Simulation summary

Q: What does rev-vdW-DF2 give for the band of the skeletal bend at Sn bonded to two F and four O (mixed with the symmetric Sn-F stretch of F bonded to two Sn; 2 modes per cell) on fluorinated rutile SnO2(110), with 4.7 terminal F and 4.7 bridging F per nm² (1.3 nm² cell) (remark: not checked against measurements)?
A: The infrared intensity per cell for polarization perpendicular to the surface is 51 km/mol.

Q: What does ωB97M-V/SMD//B3LYP-D4 give for the second transition state in the aqueous oxidation of the Ge-Si bond of GeHF2-SiH3 (a cluster model of SiGe) by peracetic acid (3 further explicit waters, etchant at 1 mol/L, multistep oxidation; at this point: 2 Ge-O bonds form, Ge-Si breaks, O-O breaks and 2 H transfers)?
A: The Ge(central)–Si(leaving) Wiberg index is 0.66, the IAO charge on the central Ge atom is 0.95 e and the intrinsic atomic orbital (IAO) charge of the departing silicon is 0.69 e.

Task: estimate the DD-RSH-CAM result for Hf on In's site in bixbyite In2O3 (Ia-3) (on the 24d site with 6 O neighbours at a mean 2.19 Å) (remark: a further charge may be stable; this method missed its lab check).
Answer: most positive stable charge state 1 e and minimum stable charge state 0.00 e

Q: What does HSE06-D3(BJ)//r2SCAN+rVV10 give for the reaction Si-H* + SiH3(NSi2H6) → Si-SiH3* + disilazane on Si(100)-(2×1) with H-Si-Si-H surface dimers (one H per dimer atom) (supercell area of 1.18 nm²) (remark: r2SCAN+rVV10 missed its lab check on barriers)?
A: The ETS − EIS, with the adsorbed state as initial state (IS) is 1.50 eV and the apparent barrier (transition state vs. separated reactants) is 0.86 eV.

Q: What does DFT-LDA give for HfO₂ (polar orthorhombic, No. 29) doped with La on 12.5% of cation sites and F on 6.25% of anion sites (zero stress, single Hf₂₈La₄O₆₀F₄ SQS, homogeneous polarization switching via Pbcm, O ions crossing the cation planes) (remark: the same calculation in r2SCAN+rVV10 missed its lab check; real films switch at far lower fields)?
A: The Ec,int from the path's maximum slope, forward direction is 18.5 MV/cm and the Ec (intrinsic, max. path slope, backward) is 16.3 MV/cm.

Q: What does ωB97M-V//ωB97X-D3(BJ) give for gaseous Co(CO)2(NO) (name: dicarbonyl(nitrosyl)cobalt) (remark: spin-contaminated)?
A: The ΔE_relax (anion, neutral geometry → anion geometry) is -0.42 eV.

Task: estimate the GGA-PBEsol result for a single Ru adatom on two layers of pseudomorphic Ru on Rh(111) (remark: the added element's arrangement is assumed).
Answer: nearest-neighbor Ru distance at the saddle point of the minimum-barrier hop 2.31 Å, transition-state height above the clean surface's topmost atom, for the lowest-barrier hop 1.80 Å, Bader charge in the transition state (TS) of the easiest hop -0.05 e and abs(ms) of the adatom from Hirshfeld partitioning, saddle point of the lowest-barrier hop 0.00 Bohr magnetons

Q: What does RPBE on r2SCAN+rVV10 geometries give for a wurtzite-phase Al₀.₆₇Sc₀.₃₃N(0001) layer between two platinum (111) contacts held at the same potential (8 cation planes thick, ordered alloy with zigzag chains of the rarer cation, fcc Pt strained to fit the film, abrupt single-domain model, with Si in place of all the outermost cations at its top interface, polarized away from the top interface) (remark: the same calculation in HSE06 missed its lab check)?
A: The φBn at the interface where P points from the electrode into the film is 1.55 eV, the electron injection barrier at the electrode to which the polarization points is 1.89 eV, the hole Schottky barrier height with polarization pointing away from the interface is 1.29 eV and the hole injection barrier at the electrode to which the polarization points is 0.96 eV.

Q: What does RPBE-D3//r2SCAN+rVV10 give for adsorbed Mo(CO)₆ on β-Ga₂O₃(010) after fluorination to 2.9 terminal plus 8.7 bridging F per nm² (coverage 0.73 × 10¹⁴ cm⁻², molecular state) (remark: not checked against measurements; the surface is metastable, as it has a lower form)?
A: The adsorption energy (negative if bound) is -0.51 eV.

Task: estimate the scalar-relativistic Hartree-Fock result for a neutral Mg atom interacting with a neutral S atom in vacuum (lowest potential curve found, separated-atom asymptote set to zero) (remark: not checked against measurements).
Answer: pair potential V(r) at r = 0.4 Å 939.3 eV, pair potential V(r) at r = 0.45 Å 726.4 eV, pair potential V(r) at r = 0.5 Å 544.1 eV, pair potential V(r) at r = 0.6 Å 305.5 eV, pair potential V(r) at r = 0.7 Å 181.2 eV and pair potential V(r) at r = 0.8 Å 113.9 eV

Task: estimate the HSE06 on r2SCAN geometries result for an O atom (bonded to 2 In, 1 Ga and 1 Zn; 3.79 Å from the defect) at an O vacancy holding one H (charge +1; as H on metal; the missing O was bonded to 3 In; nearest metals In at 2.1 Å, In at 2.1 Å, In at 2.1 Å, Ga at 3.5 Å and In at 3.8 Å) in amorphous oxide with a metal composition of In:Ga:Zn = 3:1:1 (remark: such values missed their lab check; a learned potential made the glass).
Answer: ¹⁷O quadrupole coupling constant (C_Q) -2.57 MHz

Task: estimate the CCSD(T) with measured sublimation enthalpies result for the reaction 4 Zn(C2H5)2(g) + MoBr4(g) → Mo(s) + 4 Zn(C2H5)Br(g) + 4 C2H4(g) + 2 H2(g).
Answer: heat of reaction at 298 K (ΔH) -1.73 eV